We ran r²SCAN+U on the (1 1 0) face of VNbO4 [I4_1md] (outermost layer 2 O, subsurface NbV, from the bulk band edges) and found that its ionization energy is 6.31 eV.

When the (0 0 1) face of Ge5Si11 [P1] (outermost layer Ge, subsurface Si, Ge and Ge, from the bulk band edges) is calculated with HSE06, the ionization energy is 4.91 eV.

We ran r²SCAN on the (1 1 0) face of sodalite-type Mg4P6N12S (outermost layer half a plane of P, subsurface 2 N, from the bulk band edges) and found that its ionization energy is 7.09 eV.

When the (1 0 0) face of ZnMgCuF6 [P4_2nm] (outermost layer 3 F, subsurface CuMgZn, from the bulk band edges) is calculated with r²SCAN, the ionization energy is 7.28 eV.

We ran HSE06 on the (1 0 0) face of SnBaSiSe4 [P2_1/m] (outermost layer 2 Se, subsurface Si, from the bulk band edges) and found that its ionization energy is 5.68 eV.

When the (1 0 -1) face of NaH4PO8S [P2_1] (outermost layer NaHO, subsurface O, from the bulk band edges) is calculated with HSE06, the ionization energy is 8.69 eV.

When the (100) surface of CaMnSn [P4/nmm] (ending in CaMnSn over CaMnSn, from the bulk band edges) is calculated with r²SCAN, the ionization energy is 3.63 eV.

We ran HSE06 on the (2 0 -1) face of ScSe2 [C2/m] (outermost layer Se, subsurface ScSe, from the bulk band edges) and found that its ionization energy is 5.68 eV.

We ran r²SCAN on the (0 0 1) face of iridarsenite (iridium diarsenide) [P2_1/c] (outermost layer As, subsurface As and Ir, from the bulk band edges) and found that its ionization energy is 5.28 eV.

We ran r²SCAN+U on the (100) surface of CsCrP2O7 [P21/c] (ending in O over O, from the bulk band edges) and found that its ionization energy is 6.97 eV.

When the (100) surface of jadeite (NaAlSi2O6) [C2/c] (ending in half a plane of NaAl over O, from the bulk band edges) is calculated with HSE06, the ionization energy is 6.37 eV.

When the (1 0 -1) face of HfSe3 (hafnium triselenide) [P2_1/m] (outermost layer half a plane of Se, subsurface Hf, half a plane of Se and Se, from the bulk band edges) is calculated with r²SCAN+rVV10, the ionization energy is 5.26 eV.

We ran HSE06 on the (1 0 1) face of SnGa4Sb2Se [I-42m] (outermost layer Sb, subsurface Ga and Sn, from the bulk band edges) and found that its ionization energy is 4.81 eV.

We ran r²SCAN+rVV10 on the (1 0 1) face of SnCd2SiAs4 [I-4] (outermost layer Cd, subsurface As and Sn, from the bulk band edges) and found that its ionization energy is 4.95 eV.

We ran HSE06 on the (0 1 1) face of α-ZrBa2F8 (outermost layer F, subsurface Ba, F, F and 2 F, from the bulk band edges) and found that its ionization energy is 8.72 eV.

When the (1 1 0) face of CdMg3Te4 [P-43m] (outermost layer MgCdTe2, subsurface Mg2Te2, from the bulk band edges) is calculated with HSE06, the ionization energy is 6.29 eV.

When the (2 1 0) face of BeCd3Te4 [P-43m] (outermost layer Be (out of CdBe), subsurface Te, half a plane of Cd and Te, from the bulk band edges) is calculated with HSE06, the ionization energy is 5.59 eV.

We ran r²SCAN on the (0 0 1) face of SrSc2O4 (strontium scandate) [Cmcm] (outermost layer SrO, subsurface O, from the bulk band edges) and found that its ionization energy is 4.00 eV.

When the (1 0 0) face of AlZnON [Pca2_1] (outermost layer AlZnON, subsurface AlZnON, from the bulk band edges) is calculated with r²SCAN, the ionization energy is 6.23 eV.

When the (1 1 0) face of NbSr2O3N [Cmcm] (outermost layer half a plane of O, subsurface O, from the bulk band edges) is calculated with r²SCAN, the ionization energy is 4.23 eV.

We ran HSE06 on the (1 1 -1) face of SnSi2O6 [C2/c] (outermost layer O, subsurface Si, from the bulk band edges) and found that its ionization energy is 9.68 eV.

When the (1 0 1) face of HfTiO4 (hafnium titanate) [I-4m2] (outermost layer O, subsurface Ti, from the bulk band edges) is calculated with r²SCAN, the ionization energy is 7.99 eV.

We ran r²SCAN on the (0 0 1) face of CuSmS2 [P2_1/c] (outermost layer half a plane of S, subsurface Cu, from the bulk band edges) (remark: 4f levels left out) and found that its ionization energy is 5.29 eV.

When the (02-21) face of SnSr4O6 [R-3c] (outermost layer O, subsurface Sr2O (out of Sr2O2) and O, from the bulk band edges) is calculated with r²SCAN, the ionization energy is 4.77 eV.